1. ZrAl3-type InPd3(101) surface, Pd termination above Pd, Pd and In and, on the other side, Pd termination above Pd and In: r²SCAN mean surface energy 1.59 J/m², mean tensile surface stress averaged over directions 1.2 N/m
2. Ge3SbSe6(10-1) surface (P2_1/m), Se termination above Sb, Se and GeSe and, on the other side, Se termination above Ge, Se and Ge: r2SCAN+rVV10 mean surface energy 0.26 J/m², mean tensile surface stress averaged over directions 0.3 N/m
3. Mn2CrGeC(101) surface (I4/mcm), half a layer of C termination above Mn: r²SCAN mean surface energy 1.75 J/m², mean tensile surface stress averaged over directions 0.0 N/m
4. antiperovskite InTi3N(111) surface, Ti3In termination above N and, on the other side, N termination above Ti3In: r²SCAN mean surface energy 1.87 J/m², mean tensile surface stress averaged over directions 1.1 N/m
5. Sc8C4N(01-12) surface (R-3m), 2 Sc termination above C2N and, on the other side, Sc termination above Sc2C2: r²SCAN mean surface energy 1.18 J/m², mean tensile surface stress averaged over directions 1.7 N/m
6. τ-Al3Co20B6(100) surface, B termination above 2 Al and, on the other side, 4 Co termination above 4 Co and Co4AlB4: r²SCAN mean surface energy 2.62 J/m², mean tensile surface stress averaged over directions 0.8 N/m
7. silver hollandite (Mn4AgO8), (110)-oriented surface, Ag termination above O and, on the other side, O termination above Mn: r²SCAN mean surface energy 0.89 J/m², mean tensile surface stress averaged over directions -0.3 N/m
8. GaCr2N(10-11) surface (P6_3/mmc), N termination above Ga and, on the other side, Ga termination above Cr: r²SCAN mean surface energy 1.55 J/m², mean tensile surface stress averaged over directions 0.7 N/m
9. hexagonal barium monoaluminate(0001) surface (P6_3), 4 Al termination above 3 O and, on the other side, Ba3O3 termination above BaO: r²SCAN mean surface energy 1.20 J/m², filled surface states above valence top 0.69 eV, mean tensile surface stress averaged over directions -0.1 N/m
10. SnAuLa(0001) surface (P6_3mc), Au termination above Sn and, on the other side, La termination above Sn: r²SCAN mean surface energy 1.25 J/m², mean tensile surface stress averaged over directions 0.4 N/m
11. CdAg2GeTeSe3(111) surface (Cm), Se termination above Ge, Se and Ag and, on the other side, Ag termination above Se and Cd: r2SCAN+rVV10 mean surface energy 0.41 J/m², mean tensile surface stress averaged over directions 0.5 N/m
12. Al3Ga2O8(001) surface (C2/m), Al termination above Ga and, on the other side, Ga termination above 4 O: r²SCAN mean surface energy 1.22 J/m², mean tensile surface stress averaged over directions -2.4 N/m
13. Pt3Ba(10-11) surface (R-3m), Pt termination above Ba and, on the other side, Pt termination above Pt and Ba: r²SCAN mean surface energy 1.42 J/m², mean tensile surface stress averaged over directions 1.1 N/m
14. CaLaIr2Ga (Imm2), (101) surface, ending in La over 2 Ir and, on the other side, ending in Ga over Ca: r²SCAN mean surface energy 1.13 J/m², mean tensile surface stress averaged over directions 1.8 N/m
15. SnSr4O6(10-11) surface (R-3c), O termination above 2 Sr and, on the other side, Sr termination above O: r²SCAN mean surface energy 1.06 J/m², filled surface states above valence top 0.31 eV, empty surface states below conduction bottom 0.68 eV, mean tensile surface stress averaged over directions 0.9 N/m
16. Bi2Ca2O7(121) surface (Imma), O termination above O and 2 O and, on the other side, O termination above O and Ca3BiO2: r²SCAN mean surface energy 0.87 J/m², mean tensile surface stress averaged over directions 0.8 N/m